According to r2SCAN, the point defect Zr<sub>V</sub> in Ta-V-Fe compound Ta<sub>2</sub>VFe<sub>3</sub> (R-3m, no. 166) (substitution level 1/4) (remark: doubtful) has a unit-cell edge length a of 4.944 Å, a c-axis length of 12.03 Å, an avg. dopant–NN distance (6 neighbors) of 2.533 Å and a lattice volume change on a per-atom basis of 2.754 %. According to r2SCAN, the point defect Ga<sub>Zn</sub> in ordered Mg<sub>0.5</sub>Zn<sub>0.5</sub>O (P4/nmm, no. 129) (substitution level 1/8) has a unit-cell edge length a of 3.011 Å, a c-axis length of 8.533 Å, an avg. dopant–NN distance (6 neighbors) of 2.052 Å and a lattice volume change on a per-atom basis of 1.577 %. According to PBEsol, a slab cut parallel to the (100) plane of copper niobium oxide CuNb<sub>2</sub>O<sub>6</sub> (ca. 11 Å thick, in the ordered crystal's own setting) (remark: not the ground state) has a unit-cell edge length a of 5.143 Å, a b-axis length of 6.426 Å, a mean nearest-neighbor separation of 1.856 Å and an out-of-plane distance between the outermost atoms of 9.472 Å. According to r2SCAN, La6GeP2Te3 (P-1) has a unit-cell edge length a of 4.423 Å, a b-axis length of 9.036 Å and a c-axis length of 10.06 Å. At the r2SCAN level, the point defect Ru<sub>Co</sub> in Co-Pd compound CoPd<sub>7</sub> (C2/m, no. 12) (substitution level 1/4) shows a unit-cell edge length a of 5.497 Å, a b-axis length of 5.495 Å, a c-axis length of 8.256 Å, an avg. dopant–NN distance (12 neighbors) of 2.735 Å and a lattice volume change on a per-atom basis of 0.614 %. At the r2SCAN level, the tin bromide SnBr<sub>2</sub> (P6<sub>3</sub>/m, no. 176) shows a unit-cell edge length a of 12.77 Å, a c-axis length of 4.339 Å, a density ρ of 4.526 g/cm^3, a mean nearest-neighbor separation of 2.796 Å and a minimum distance between any two atoms of 2.772 Å. In the lab, it shows a = 12.282, c = 4.357 Å (hexagonal, single crystal, X-ray diffraction). In the lab, SnBr2 (Pnma) shows a density of 4.92 g/cm³. According to r²SCAN+D3(BJ), the tantalum selenide TaSe<sub>2</sub> (Cm, no. 8) has a unit-cell edge length a of 5.972 Å, a b-axis length of 3.447 Å and a c-axis length of 6.733 Å. At the r2SCAN level, the point defect Ni<sub>Pt</sub> (next to 6 Pt and 6 Rh) in Rh-Pt compound Rh<sub>2</sub>Pt<sub>7</sub> (P-31m, no. 162) (substitution level 1/21) shows a unit-cell edge length a of 4.783 Å, a c-axis length of 6.772 Å, an avg. dopant–NN distance (12 neighbors) of 2.716 Å and a lattice volume change on a per-atom basis of -0.290 %. According to HSE06, V substituting for Ge (site 1 of 2) in GeS2 (Fdd2) (1 in 12) has a unit-cell edge length a of 10.95 Å, a b-axis length of 22.79 Å, a c-axis length of 8.349 Å, an avg. dopant–NN distance (4 neighbors) of 2.218 Å and a lattice volume change on a per-atom basis of 0.243 %. According to r2SCAN, the point defect Ge<sub>Al</sub> (site 2 of 3) in Ba-Al compound Ba<sub>7</sub>Al<sub>10</sub> (R-3m, no. 166) (substitution level 1/20) has a unit-cell edge length a of 6.043 Å, a c-axis length of 49.25 Å, an avg. dopant–NN distance (3 neighbors) of 2.686 Å and a lattice volume change on a per-atom basis of -0.779 %. According to PBEsol, the Mg-Ga compound Mg<sub>5</sub>Ga<sub>2</sub> (C2/c, no. 15) has a unit-cell edge length a of 9.148 Å, a b-axis length of 13.60 Å and a c-axis length of 5.962 Å. At the r²SCAN+D3(BJ) level, Ga<sub>6</sub>In<sub>2</sub>AsSe<sub>7</sub> (P1, no. 1) (intermediate pair configuration) shows a unit-cell edge length a of 7.709 Å, a b-axis length of 7.724 Å, a c-axis length of 16.25 Å and a minimum As–As separation of 5.010 Å.